Simulation summary

transition-state theory on RPBE with r2SCAN+rVV10's prefactor predicts that a single Mo adatom on Cu(110) (remark: the same calculation in r2SCAN+rVV10 missed its lab check on barriers; the adatom is metastable, as it's lower once it enters or rearranges the surface; functionals disagree on its spin; only a scale, as the barrier is under 3 kT) has a single-path hopping rate in the most favorable direction at 400 °C of 1.1e+11 s⁻¹.
RPBE predicts that an interstitial C atom (C_i) in rhodium monosilicide (RhSi) (P213) (remark: not checked against measurements) has a ΔE_f relative to the most stable C site (Rh-rich limit set by E_f = 0 for a native defect) of 0.75 eV, a ΔE_f relative to the most stable C site (Si-rich limit set by E_f = 0 for a native defect) of 0.24 eV and a relative formation energy of C (most stable site = 0) at chemical potentials midway between the two limits of 0.00 eV.